- amorphous In-Ga-Zn oxide (In:Ga:Zn = 1:3:6), O atom (of a hydroxyl; neighbours Ga at 1.87 Å (which has 4 O), Zn at 2.00 Å (4 O); H at 1.001 Å; 1.0 Å from the defect) at interstitial H (charge -1; as a hydroxyl; nearest metals Ga at 2.5 Å, Zn at 2.5 Å, In at 3.0 Å, In at 3.0 Å and Ga at 3.0 Å): HSE06 ΔSCF on r²SCAN geometries (remark: a learned potential made the glass; it may ionize in a larger cell; metals trap two of the electrons, and in HSE06 such forms are almost never as stable as charge +1; without the cell's charged background, about 0.2 eV higher per unit of positive charge) O 1s core-level shift (CLS) from the mean O binding energy in the pristine film 0.74 eV
- amorphous ternary oxide containing indium and gallium in a mole ratio of 1 to 1, O atom (neighbours Ga at 1.98 Å (which has 5 O), In at 2.15 Å (6 O), In at 2.17 Å (6 O), In at 2.25 Å (5 O); 2.03 Å from the defect) at an O vacancy holding one H (charge +1; as H on metal; the missing O was bonded to 2 In and 2 Ga; nearest metals Ga at 1.6 Å, In at 2.2 Å, In at 2.3 Å, Ga at 2.6 Å and Ga at 3.6 Å): HSE06 ΔSCF on r²SCAN geometries (remark: not checked against measurements; a learned potential made the glass; without the cell's charged background, about 0.2 eV higher per unit of positive charge) O 1s core-level shift (CLS) from the mean O binding energy in the pristine film 0.02 eV